Calculated properties

At the DFT-PBE level, the titanium niobium nitride Ti<sub>4</sub>NbN<sub>5</sub> (No. 12) ((100) plane strained biaxially by +0.75%) shows a lattice constant a of 10.03 Å, a lattice constant b of 3.048 Å, a lattice constant c of 7.490 Å, a density of 5.924 g/cm³, a mean distance to the nearest neighbour of 2.119 Å and a shortest distance from Nb to its first shell of neighbours of 2.176 Å.
At the PET-OMat-S (machine-learned potential) level, the aluminum gallium nitride AlGaN<sub>2</sub> (No. 166) shows an energy of formation of -0.64 eV/atom.
According to DFT-PBE, ScInSi2O7 (C2/c) has a mean electron mass of 0.46 m_e.
At the DFT (LDA) level, the calcium tin zinc oxide CaSnZnO<sub>3</sub> (No. 99) (under 2 GPa) (remark: doubtful: the gap is so narrow that the bands may be crossed or inverted) shows a theoretical smallest direct gap of 0.554 eV.
According to DFT-PBEsol, the magnesium cadmium tin sulfide MgCd<sub>2</sub>SnS<sub>4</sub> (No. 156) has an energy of formation of -0.68 eV/atom.
At the DFT (r2SCAN) level, intermetallic Li<sub>2</sub>LaIn (No. 225) shows a theoretical band gap of 0.00 eV.
At the PET-OMat-S (machine-learned potential) level, the lanthanum manganese vanadium oxide La<sub>2</sub>MnVO<sub>6</sub> (No. 148) shows a volume of 12.8 Å³/atom.
At the DFT-PBEsol level, the bismuth gallium sulfide BiGaS<sub>3</sub> (No. 11) shows a volume of 25.7 Å³/atom.
According to vdW-DF2, Pb3SnHf2O9 (P4/mmm) has a hole mass (harmonic mean over directions) of 1.797 m_e.
At the DFT-PBEsol level, the beryllium sulfide BeS<sub>2</sub> (No. 66) ((001) plane strained biaxially by +3%) shows a volume of 21.4 Å³/atom.
At the DFT-PBEsol level, SrC2N2Se2 (C2/c) (-1.2% uniaxial strain along [001]) shows a lattice constant a of 10.41 Å, a lattice constant b of 6.703 Å, a lattice constant c of 8.017 Å, a density of 3.532 g/cm³, a mean distance to the nearest neighbour of 1.564 Å and a shortest distance from C to its first shell of neighbours of 1.188 Å.
At the PET-OMAD-S (machine-learned potential) level, Sb<sub>2</sub>AsPO<sub>10</sub> (No. 5) (+0.75% [001] uniaxial strain) shows an energy relative to the unstrained cell of 0.486 meV/atom and a uniaxial stress, positive in tension of 1.575 GPa.